First-principles data

Task: estimate the optB88-vdW result for copper gallium telluride (CuGaTe2) (space group R-3m) (remark: doubtful: it includes the strain energy of another functional's geometry).
Answer: formation energy -0.10 eV per atom
As measured, CuGaTe2 (I-42d) has a formation enthalpy of -168.2 kJ/mol, or -0.4358 eV/atom.

Task: estimate the AM05 result for SrCaPt10 (space group P6/mmm) (remark: doubtful: it includes the strain energy of another functional's geometry).
Answer: formation energy -0.46 eV per atom

Q: What does DFT-PBEsol give for Hf2Zr3N5 (space group I4/mmm)?
A: The formation energy is -1.97 eV per atom.

Q: What does DFT-PBE give for Ba3WS6 (space group Fm-3m)?
A: The formation energy is -1.24 eV per atom.

Task: estimate the DFT-PBEsol result for Cd6S5Se (space group P-3m1).
Answer: formation energy -0.52 eV per atom

Q: What does DFT-PBEsol give for HfV2TiSi4 (space group R3m)?
A: The formation energy is -0.41 eV per atom.

Q: What does SevenNet-0 (machine-learned potential) give for PtRhCu2 (space group C2/m)?
A: The formation energy is -0.06 eV per atom.

Task: estimate the PET-OMAD-S (machine-learned potential) result for Ag2Bi (space group R-3m).
Answer: formation energy 0.17 eV per atom

Q: What does DFT-r2SCAN give for CrFeIr4Ge2 (space group R-3m) (remark: doubtful: it includes the strain energy of another functional's geometry)?
A: The formation energy is -0.10 eV per atom.

Task: estimate the SCAN result for Tl2N2O3S3 (space group Pm) (remark: doubtful: it includes the strain energy of another functional's geometry).
Answer: formation energy -0.10 eV per atom

Q: What does DFT-r2SCAN give for Hg2SnF6 (space group P-31m)?
A: The formation energy is -1.80 eV per atom.

Task: estimate the DFT-PBEsol result for AlNO4 (space group I-4).
Answer: formation energy -1.15 eV per atom

Q: What does MACE-MPA-0 (machine-learned potential) give for Ba2TiTaO6 (space group P4/mmm)?
A: The formation energy is -3.15 eV per atom.

Task: estimate the DFT-PBE result for IrNi3GeSi3 (space group Pm) (remark: doubtful: it includes the strain energy of another functional's geometry).
Answer: formation energy -0.46 eV per atom

Q: What does MACE-MPA-0 (machine-learned potential) give for TaNbC2 (space group P-3m1)?
A: The formation energy is -0.60 eV per atom.

Task: estimate the DFT-PBE result for GaAlSe3 (space group Imma) (remark: doubtful: it includes the strain energy of another functional's geometry).
Answer: formation energy -0.47 eV per atom

Q: What does DFT-r2SCAN give for Pb4SeTe3 (space group C2/m)?
A: The formation energy is -0.55 eV per atom.

Q: What does PET-OMat-S (machine-learned potential) give for TaWSe8 (space group P422)?
A: The formation energy is -0.34 eV per atom.

Q: What does PBE+D3(BJ) give for In5AlP6 (space group P3m1) (remark: doubtful: it includes the strain energy of another functional's geometry)?
A: The formation energy is -0.25 eV per atom.

Q: What does DFT-PBE give for Zr3Sc5Si8 (space group C2)?
A: The formation energy is -0.87 eV per atom.

Q: What does vdW-DF-C09 give for TiVO4 (space group I-4m2) (starting structure Pmn2_1) (remark: doubtful: it includes the strain energy of another functional's geometry)?
A: The formation energy is -2.96 eV per atom.

Task: estimate the vdW-DF-cx result for lanthanum gallate (LaGaO3) (space group Imma).
Answer: formation energy -2.93 eV per atom

Task: estimate the DFT-r2SCAN result for cubic double perovskite Sr2MnWO6 (space group Fm-3m).
Answer: formation energy -2.79 eV per atom

Task: estimate the DFT-PBEsol result for InGaP2 (space group P3m1) (remark: doubtful: it includes the strain energy of another functional's geometry).
Answer: formation energy -0.26 eV per atom

Task: estimate the PET-OMAD-S (machine-learned potential) result for HgZnSiSe4 (space group I-4).
Answer: formation energy -0.43 eV per atom

Q: What does PET-OMat-S (machine-learned potential) give for Re4S2Se3Te3 (space group P3m1) (remark: doubtful: it includes the strain energy of another functional's geometry)?
A: The formation energy is -0.02 eV per atom.

Task: estimate the vdW-DF-cx result for PbHgTe2 (space group R-3m).
Answer: formation energy -0.25 eV per atom

Task: estimate the vdW-DF result for MoReS4 (space group P-6m2).
Answer: formation energy -0.80 eV per atom

Q: What does MACE-MPA-0 (machine-learned potential) give for Sc3AlO6 (space group R-3)?
A: The formation energy is -3.50 eV per atom.

Task: estimate the MACE-MPA-0+D3(BJ) (machine-learned potential) result for MgCd2SeTe2 (space group Cm).
Answer: formation energy -0.59 eV per atom

Task: estimate the DFT (LDA) result for Sc3TiAl2O9 (space group P4/mmm) (remark: doubtful: it includes the strain energy of another functional's geometry).
Answer: formation energy -3.19 eV per atom

Q: What does TPSS give for CSi9 (space group I-4m2) (remark: doubtful: it includes the strain energy of another functional's geometry)?
A: The formation energy is 0.15 eV per atom.